Computed values

InGaZnO4 in P2/m, Se on O's site, Ga and Zn ordered in rows, charge 0, on the O site with 1 Ga at 1.94 Å and 3 In at 2.21 to 2.23 Å, atom: O with 2 Ga at 1.90 to 1.92 Å and 2 Zn at 2.05 Å, 4.2 Å from the defect | r2SCAN ΔSCF (remark: such values missed their lab check) | core-level O 1s binding-energy shift (relative to the same site in the perfect crystal) 0.32 eV | core-level O 1s binding-energy shift (relative to the mean over O's sites in the perfect crystal) 0.39 eV | initial-state part of the O 1s shift (relative to the same site in the perfect crystal) 0.28 eV | final-state (screening) part of the O 1s shift (relative to the same site in the perfect crystal) 0.04 eV
α-cristobalite SiO2(101) (initially 4.9 F/nm²) after 3.7 (O → 2 F) exchanges per nm², 1.63 nm² cell | r2SCAN+rVV10 | shift of the vacuum level from the unmodified surface (against the potential deep in the slab) 0.13 eV